Calculations on one impact of a neutral 15 eV Ar atom on Si(100)-2×1 fully covered by Br-Si-Si-Br dimers (incident along the normal, aimed at a point 0.1 Å from the middle of the widest gap between the top atoms, on a line that passes 1.90 Å from Si 1.2 Å below the top and 0.15 Å from Si 2.5 Å below the top, slab at 0 K, depths below the host's highest atom, negative above it) with r2SCAN molecular dynamics (remark: the total energy wasn't well conserved; one trajectory, not a mean) yield a total kinetic energy of the slab atoms after 49 fs of 0.49 eV, a total kinetic energy of the slab atoms after 57.1 fs of 0.58 eV, a total kinetic energy of the slab atoms after 76.8 fs of 2.55 eV, a total kinetic energy of the slab atoms after 121.8 fs of 4.45 eV, a total kinetic energy of the slab atoms after 289.8 fs of 3.56 eV and a total kinetic energy of the slab atoms after 493.5 fs of 5.73 eV. With r2SCAN molecular dynamics, we obtain for one impact of a neutral 15 eV He atom on clean (100)-oriented tungsten surface (normal impact, in-plane distance from the aim point 1.63 Å for outermost-layer W and 1.06 Å for W at depth 1.5 Å, sample at 0 K, depths referenced to the topmost host atom, negative outward) (remark: one trajectory, not a mean) a total kinetic energy of the slab atoms after 0.5 fs of 0.00 eV, a total kinetic energy of the slab atoms after 2.9 fs of 0.00 eV, a total kinetic energy of the slab atoms after 5.3 fs of 0.00 eV, a total kinetic energy of the slab atoms after 7.8 fs of 0.00 eV, a total kinetic energy of the slab atoms after 10.4 fs of 0.00 eV and a total kinetic energy of the slab atoms after 13.2 fs of 0.02 eV.